Simulation summary

According to DD-r2SCAN, an Al–Ga defect pair (AlSn–GaSn) in tetragonal rutile SnO₂ (lowest-energy configuration for each charge state) (remark: the supercell may bias an open shell's anisotropy; not checked against measurements) has a strain derivative of the defect formation energy, dE_f/dε, for biaxial tension in the (001) plane, q = -1, E_F at the VBM of 117 meV/% and a dE^f/dε under [100] uniaxial tension, charge state -1, E_F = E_V of 23 meV/%.

At the DD-r2SCAN level, a La–H defect pair (La_Hf–Hᵢ) in monoclinic HfO₂ (P2₁/c) (lowest-energy configuration for each charge state) (remark: the supercell may bias an open shell's anisotropy; not checked against measurements) shows a strain derivative of the defect formation energy, dE_f/dε, for biaxial tension in the (001) plane, q = +1, E_F at the VBM of -262 meV/% and a dE^f/dε under [100] uniaxial tension, charge state +1, E_F = E_V of -15 meV/%.

According to DD-r2SCAN, Al on Y's site next to Zr on Y's site in cubic Y2O3 (Ia-3) (in its lowest form at each charge) (remark: the supercell may bias an open shell's anisotropy; not checked against measurements) has a biaxial strain coefficient of the defect formation energy ((001) plane, tensile positive), lowest value over all orientations, charge state +2, Fermi energy at the valence-band edge of 154 meV/%, a maximum dE_f/dε over defect orientations for biaxial tensile strain in the (001) plane, q = +2, E_F at the VBM of 200 meV/%, a strain derivative of the defect formation energy for uniaxial stress along [110] (tensile strain positive), charge state +2, E_F at the VBM, minimum over defect orientations of 47 meV/% and a maximum strain derivative of the defect formation energy over orientations, uniaxial tension along [110], charge state +2, Fermi level at the VBM of 92 meV/%.

According to DFT (r2SCAN), a N–Zr defect pair (NO–ZrGa) in β-Ga₂O₃ (C2/m) (lowest-energy configuration for each charge state) (remark: the pair may not be bound; the supercell may bias an open shell's anisotropy; not checked against measurements) has a strain derivative of the defect formation energy, dE_f/dε, for biaxial tension in the (001) plane, q = +1, E_F at the VBM of -221 meV/% and a dE^f/dε under [100] uniaxial tension, charge state +1, E_F = E_V of -53 meV/%.